Computed values

Si diffusion along the (10-12)[1-210] symmetric tilt grain boundary in hcp Ru by GGA-PBEsol (remark: the same calculation in r2SCAN missed its lab check) => activation energy including any defect formation (along [1-210]) 3.66 eV, activation energy including any defect formation (along [10-1-1]) 4.21 eV
C diffusion along the coincidence interface of Rh(111) with N-terminated wurtzite AlN(000-1), periodic interface cell with 4:3 surface cells, 30° between the lattices, AlN strain -0.1% × -0.1% by GGA-PBEsol (remark: the same calculation in r2SCAN missed its lab check; an idealized interface) => activation energy including any defect formation (along [-101]) 1.40 eV, activation energy including any defect formation (along [1-21]) 1.40 eV, activation energy in the easiest direction minus the bulk's -0.42 eV, activation energy in the easiest direction minus the bulk's, plus the segregation energy -0.69 eV
S grain boundary diffusion along the Σ9 (221)[1-10] symmetric tilt boundary in fcc Rh by RPBE (remark: the same calculation in r2SCAN missed its lab check) => activation energy including any defect formation (along [1-10]) 0.66 eV, activation energy including any defect formation (along [11-4]) 2.31 eV
As diffusion along the coincidence interface between Rh (111) and the Al-terminated (0001) face of α-Al2O3, periodic interface cell with 3:1 surface cells, 30° between the lattices, Al2O3 strain -2.2% × -2.2% by GGA-PBEsol (remark: the same calculation in r2SCAN missed its lab check; an idealized interface; the cell's two interfaces act on each other across the thin layer) => activation energy including any defect formation (along [-101]) 1.74 eV, activation energy including any defect formation (along [1-21]) 1.74 eV, activation energy in the easiest direction minus the bulk's -1.39 eV, activation energy in the easiest direction minus the bulk's, plus the segregation energy -1.97 eV
Si diffusion along the coincidence interface of Rh(111) with Si-terminated 3C-SiC(111), periodic interface cell with 4:3 surface cells, 30° between the lattices, SiC strain 0.7% × 0.7% by r²SCAN (remark: this method missed its lab check; an idealized interface) => activation energy including any defect formation (along [-101]) 2.34 eV, activation energy including any defect formation (along [1-21]) 2.34 eV, activation energy in the easiest direction minus the bulk's -0.52 eV, activation energy in the easiest direction minus the bulk's, plus the segregation energy -0.63 eV
Si diffusion along the coincidence interface of Cu(111) with Ru(0001), matched at 13:12 surface cells, rotated by 16.1°, Ru strained by -2.7% and -2.7% by r²SCAN (remark: this method missed its lab check; an idealized interface) => activation energy including any defect formation (along [-101]) 1.46 eV, activation energy including any defect formation (along [1-21]) 1.46 eV, activation energy in the easiest direction minus the bulk's -0.35 eV, activation energy in the easiest direction minus the bulk's, plus the segregation energy -0.86 eV
bulk diffusion of germanium in bcc molybdenum by RPBE (remark: the same calculation in r2SCAN missed its lab check) => activation energy including any defect formation 3.76 eV
intergranular diffusion of molybdenum along the Σ3(112)[1-10] symmetrical tilt boundary of bcc tungsten by r²SCAN (remark: this method missed its lab check) => activation energy including any defect formation (along [1-10]) 4.85 eV, activation energy including any defect formation (along [11-1]) 4.67 eV, activation energy in the easiest direction minus the bulk's -0.76 eV, activation energy in the easiest direction minus the bulk's, plus the segregation energy -0.81 eV
Cu self-diffusion along the coincidence interface of Cu(111) with O-terminated α-Al2O3(0001), matched at 13:4 surface cells, rotated by 13.9°, Al2O3 strained by -4.2% and -4.2% by r²SCAN (remark: this method missed its lab check; an idealized interface; may depend on the cell's width; not relaxed in its magnetic state) => activation energy including any defect formation (along [-101]) 1.14 eV, activation energy including any defect formation (along [1-21]) 1.14 eV, activation energy in the easiest direction minus the bulk's -0.82 eV
lattice diffusion of Sn in Ir by RPBE (remark: the same calculation in r2SCAN missed its lab check) => activation energy including any defect formation 3.62 eV
Ta grain-boundary diffusion in fcc Cu along the Σ5 (210)[001] symmetric tilt boundary by r²SCAN (remark: this method missed its lab check) => activation energy including any defect formation (along [1-20]) 1.75 eV
Mg diffusion along the coincidence interface of Al(111) with Ti-terminated TiN(111), matched at 13:12 surface cells, rotated by 16.1°, TiN strained by -1.7% and -1.7% by r²SCAN (remark: this method missed its lab check; an idealized interface) => activation energy including any defect formation (along [-101]) 1.18 eV, activation energy including any defect formation (along [1-21]) 1.18 eV, activation energy in the easiest direction minus the bulk's -0.26 eV, activation energy in the easiest direction minus the bulk's, plus the segregation energy -0.41 eV
C diffusion along the coincidence interface of Cu(111) with N-terminated wurtzite AlN(000-1), periodic interface cell with 13:9 surface cells, 13.9° between the lattices, AlN strain -2.2% × -2.2% by r²SCAN (remark: this method missed its lab check; an idealized interface; the cell's two interfaces act on each other across the thin layer) => activation energy including any defect formation (along [-101]) 0.67 eV, activation energy including any defect formation (along [1-21]) 0.67 eV, activation energy in the easiest direction minus the bulk's -0.49 eV, activation energy in the easiest direction minus the bulk's, plus the segregation energy -1.07 eV
interfacial diffusion of C at the Cu(111)/β-Si3N4(0001) coincidence interface, periodic interface cell with 9:1 surface cells, 0° between the lattices, Si3N4 strain -0.3% × -0.3% by r²SCAN (remark: this method missed its lab check; an idealized interface) => activation energy including any defect formation (along [-101]) 1.76 eV, activation energy including any defect formation (along [1-21]) 1.76 eV, activation energy in the easiest direction minus the bulk's 0.60 eV, activation energy in the easiest direction minus the bulk's, plus the segregation energy -0.54 eV
lattice diffusion of Si in Al by RPBE (remark: the same calculation in r2SCAN missed its lab check) => activation energy including any defect formation 1.11 eV
GB diffusion of H in bcc Nb (along the Σ5(210)[001] STGB) by GGA-PBEsol (remark: the same calculation in r2SCAN missed its lab check) => activation energy including any defect formation (along [001]) 0.20 eV, activation energy including any defect formation (along [1-20]) 0.35 eV, activation energy in the easiest direction minus the bulk's 0.05 eV, activation energy in the easiest direction minus the bulk's, plus the segregation energy -0.04 eV
C diffusion along the coincidence interface of Mo(110) with TiN(001), periodic interface cell with 12:10 surface cells, 26.2° between the lattices, TiN strain -1.9% × -4.1% by r²SCAN (remark: this method missed its lab check; an idealized interface) => activation energy including any defect formation (along [-111]) 2.28 eV, activation energy including any defect formation (along [1-12]) 2.32 eV, activation energy in the easiest direction minus the bulk's 0.96 eV, activation energy in the easiest direction minus the bulk's, plus the segregation energy -1.71 eV
S diffusion along the coincidence interface between Ir (111) and the Al-terminated (0001) face of α-Al2O3, periodic interface cell with 3:1 surface cells, 30° between the lattices, Al2O3 strain -1.1% × -1.1% by r²SCAN (remark: this method missed its lab check; an idealized interface; the cell's two interfaces act on each other across the thin layer) => activation energy including any defect formation (along [-101]) 2.14 eV, activation energy including any defect formation (along [1-21]) 2.14 eV, activation energy in the easiest direction minus the bulk's -0.57 eV, activation energy in the easiest direction minus the bulk's, plus the segregation energy -2.04 eV
diffusion of H along the Mo(110)–Ti(0001) coincidence boundary, 15:14 surface cells in registry, relative rotation 0.4°, titanium strained by 1.4% and -0.6% by r²SCAN (remark: this method missed its lab check; an idealized interface; the defect probably lies lower away from the interface; a lower structure of the clean boundary exists) => activation energy including any defect formation (along [-111]) 0.45 eV, activation energy including any defect formation (along [1-12]) 0.34 eV, activation energy in the easiest direction minus the bulk's 0.17 eV, activation energy in the easiest direction minus the bulk's, plus the segregation energy -0.97 eV
Cl atom migration along the coincidence-matched Rh(111)/TiN(111) heterointerface with N-terminated TiN, periodic interface cell with 16:13 surface cells, 13.9° between the lattices, TiN strain -0.4% × -0.4% by RPBE (remark: the same calculation in r2SCAN missed its lab check; an idealized interface) => activation energy including any defect formation (along [-101]) 1.67 eV, activation energy including any defect formation (along [1-21]) 1.67 eV, activation energy in the easiest direction minus the bulk's -0.93 eV, activation energy in the easiest direction minus the bulk's, plus the segregation energy -2.50 eV
diffusion of Au along the Cu(111)–TaN(0001) coincidence boundary, with N-terminated WC-type TaN, periodic interface cell with 4:3 surface cells, 30° between the lattices, TaN strain -0.6% × -0.6% by RPBE (remark: the same calculation in r2SCAN missed its lab check; an idealized interface) => activation energy including any defect formation (along [-101]) 1.54 eV, activation energy including any defect formation (along [1-21]) 1.54 eV, activation energy in the easiest direction minus the bulk's -0.03 eV, activation energy in the easiest direction minus the bulk's, plus the segregation energy -0.09 eV
Sc transport along the coincidence interface of Ru(0001) with TiN(111), Ti-terminated, periodic interface cell with 16:13 surface cells, 13.9° between the lattices, TiN strain 0.3% × 0.3% by RPBE (remark: the same calculation in r2SCAN missed its lab check; an idealized interface) => activation energy including any defect formation (along [2-1-10]) 3.71 eV, activation energy including any defect formation (along [01-10]) 3.71 eV, activation energy in the easiest direction minus the bulk's -0.75 eV, activation energy in the easiest direction minus the bulk's, plus the segregation energy -1.06 eV
C diffusion along the coincidence interface of Mo(110) with N-terminated wurtzite AlN(000-1), periodic interface cell with 6:5 surface cells, 19.5° between the lattices, AlN strain 1.4% × -0.6% by r²SCAN (remark: this method missed its lab check; an idealized interface; some host atoms leave their sites in the lowest form) => activation energy including any defect formation (along [-111]) 1.88 eV, activation energy including any defect formation (along [1-12]) 1.88 eV, activation energy in the easiest direction minus the bulk's 0.56 eV, activation energy in the easiest direction minus the bulk's, plus the segregation energy -0.69 eV
Si transport along the coincidence interface of Rh(111) with SiO2(0001) (α-quartz, O-terminated), periodic interface cell with 13:4 surface cells, 13.9° between the lattices, SiO2 strain -1.5% × -1.5% by RPBE (remark: the same calculation in r2SCAN missed its lab check; an idealized interface; metastable, as the host can rebuild around the defect; may depend on the cell's width) => activation energy including any defect formation (along [-101]) 3.25 eV, activation energy including any defect formation (along [1-21]) 3.25 eV, activation energy in the easiest direction minus the bulk's 0.63 eV, activation energy in the easiest direction minus the bulk's, plus the segregation energy -2.51 eV